SiO₂ (amorphous, Si-CH₃ coverage 4.1 nm⁻²), surface Si atom (bonded to 2 O and C, and to O of the adsorbate; 1.5 Å below the adsorbate-free surface's top heavy atom) beside adsorbed atomic O, coverage 0.69 per nm² by PBEsol ΔSCF on r2SCAN+rVV10 geometries (remark: its lab check passed, but had no case like this; one small patch, and a learned potential made the glass; at best metastable, as a reacted form is lower; a bond of the surface opens) → Si 2p3/2 BE (vs. E_vac of the adsorbate-free surface, one-point calibration to experiment) 107.20 eV, binding energy offset of the silicon 2p3/2 photoemission peak from the substrate's own peak -0.63 eV
CaPtSb in Pnma, No. 62, r2SCAN structure, axes b < a < c by r2SCAN with spin–orbit coupling → areal ballistic conductance for transport normal to the (001) plane 0.296 ×10¹⁵ S/m², areal ballistic conductance for transport normal to the (100) plane 0.284 ×10¹⁵ S/m², areal ballistic conductance for transport normal to the (010) plane 0.500 ×10¹⁵ S/m², areal ballistic conductance for transport normal to the (110) plane 0.443 ×10¹⁵ S/m², areal ballistic conductance for transport normal to the (101) plane 0.293 ×10¹⁵ S/m², areal ballistic conductance for transport normal to the (011) plane 0.457 ×10¹⁵ S/m²
amorphous HfO2 with 6.7 OH per nm², reaction MoCl5 → MoCl4* + Cl*, 1.19 nm² cell by HSE06-D3(BJ)//r2SCAN+rVV10 (remark: r2SCAN+rVV10 missed its lab check on barriers; includes a rearrangement of the surface; one patch of a glass that a learned potential made; other bonds change too) → activation energy from the adsorbed state 0.20 eV
4H-silicon carbide, complex of interstitial nitrogen and a phosphorus dopant on a silicon site, 4H polytype, charge +1, spin 1/2, on the quasi-cubic site of Si, about C1 symmetry, nucleus: Si with 1 N at 1.72 Å and 3 C at 1.84 to 1.91 Å, 2.53 Å from the atom with the most spin, mean of 2 alike by DD-PBE0 on HSE06 geometries (remark: the isotropic part lacks core polarization) → ²⁹Si isotropic hf coupling (Axx + Ayy + Azz)/3 -71.7 MHz, b(²⁹Si) (A∥ = a + 2b) -5.13 MHz